Simulation summary

Task: estimate the r2SCAN result for LaYIn2 in Pmmm, No. 47.
Answer: La 5d PDOS per atom integrated over occupied states 2.2, centre of gravity of the occupied La 5d states with respect to the Fermi energy -1.76 eV, La 4f PDOS per atom integrated over occupied states 0.1, centre of gravity of the occupied La 4f states with respect to the Fermi energy -1.05 eV, Y 4d PDOS per atom integrated over occupied states 2.0 and centre of gravity of the occupied Y 4d states with respect to the Fermi energy -1.95 eV